{"formula": "interface between ScPd3 and 3C-SiC (110)", "xc": "r2SCAN with HSE06 band edges", "remark": "this method failed its lab check", "electron injection barrier [eV]": 0.63, "hole injection barrier [eV]": 1.59}
{"formula": "interface between Pt2Ge and InP (110)", "xc": "r2SCAN with HSE06 band edges", "remark": "this method failed a lab check: a barrier's change between two contacts on one III–V crystal; this method failed a lab check: a barrier's change between two nitrides or other such compounds on Si or Ge", "electron injection barrier [eV]": 0.38, "hole injection barrier [eV]": 0.96}